Simulation summary

crystal	space group	theory	lattice constant a [Å]	lattice constant c [Å]	density [g/cm³]	mean distance to the nearest neighbour [Å]
HfSnO4	P4/mmm, tetragonal	DFT-r2SCAN	3.578	5.060	9.259	2.189